Calculated properties

orthorhombic RbTl3Ta2S2Br10 in Pmm2 / vdW-DF3-opt2 (remark: doubtful: it includes the strain energy of another functional's geometry) / alloy formation enthalpy from the I4mm parent compounds Tl2TaSBr5 and Rb2TaSBr5 0.619 meV per atom